First-principles data

formula  space group  method  bare plasma frequency ωpl [eV]  square root of the mean-square Fermi velocity [×10⁵ m/s]  resistivity–mean free path product (ρλ) [×10⁻¹⁶ Ω m²]  lowest free-carrier plasma energy [eV]  largest principal plasma frequency [eV]  resistivity scaling figure of merit ρλ for the best axis [×10⁻¹⁶ Ω m²]
Y3Fe6Co2Ni  R-3m  r²SCAN  3.28  3.22  17.3  3.20  3.43  17.0